Calculated properties

At the r2SCAN meta-GGA level, BaNi3 [R-3m] (remark: without LO-TO splitting) shows a highest optical phonon frequency at Γ of 264 1/cm.
According to PET-OMAD-S (machine-learned potential), Ti2NbAl3 [Cmmm] has a cell volume per atom of 16.0 Å^3/atom.
According to r²SCAN+D3(BJ), SrBiPO6 [P312] has an ε(0) of 11.6.
At the DFT (PBEsol) level, MnPtCu2 [I4/mmm] (uniaxial strain ε = +1.5% along [110]) shows a magnetization M of 1.01 μB/atom.
According to DFT (PBEsol), In3SeS [P2/m] has a D(E) averaged from about 0.2 eV below to about 0.2 eV above E_F of 0.249 states/eV per atom.
According to DFT (PBEsol), Al4AsSb3 [Amm2] has a conduction-band effective mass of 0.11 m_0.
According to PET-OMat-S (machine-learned potential), ScHfZr3 [Cm] ((001) in-plane biaxial strain of +1.6%) has a cell volume per atom of 23.4 Å^3/atom.
According to DFT (PBEsol), Na5BrI4 [I4/mmm] has an elastic stiffness c13 of 7.86 GPa, an elastic stiffness c33 of 37.17 GPa, an elastic stiffness c44 of 7.16 GPa, a Hill-averaged Poisson ratio of 0.270, a longitudinal sound velocity v_l (polycrystalline) of 2.865 km/s and a v_t (polycrystal) of 1.609 km/s.
At the OFR2 level, Pd5Ni [P4/mmm] shows a cell volume per atom of 14.0 Å^3/atom.
At the PBEsol+DMFT level, Ti2AgPdGa2 [P-6m2] (at 12 gigapascals) shows a largest long-lived d-shell local moment in the paramagnetic state of 0.223 μ_B, a largest instantaneous d-shell magnetic moment of 1.651 μ_B and a QP mass enhancement of 1.213.
At the DFT (PBEsol) level, Ta2NbV3 [R-3m] shows a cell volume per atom of 15.5 Å^3/atom.
According to DFT (PBEsol), Nb3AlC2N2 [P3m1] has a cell volume per atom of 12.8 Å^3/atom.
At the r²SCAN+D3(BJ)-ATM level, Zn5S4Te [I-4] shows a mean electronic dielectric constant ε_∞ of 5.983, a polarization-averaged long-wavelength refractive index of 2.446 and a linear birefringence (e-ray index minus o-ray index) of -0.006.
According to HSE06+BSE, PNO [Cc] (+1% biaxial strain in the (001) plane) has an exciton binding energy (lowest direct state) of 1.531 eV, an E_X (lowest bright state) of 5.894 eV and an index of refraction at 589 nm (excitons included) of 1.866.
According to DFT (PBEsol), Rb2PdF2Br2 [Pmm2] has a mean electronic dielectric constant ε_∞ of 2.934 and a polarization-averaged long-wavelength refractive index of 1.713.
At the HSE06 hybrid DFT level, Ti2NiAl8 [P4/mmm] shows a frequency of the lowest Γ-point optical mode (negative values denote imaginary frequencies) of 133.2 1/cm.